tetragonal Cu2GeSb2S6 [I-42m], (101) facet by r²SCAN+rVV10 → surface formation energy 0.36 J m-2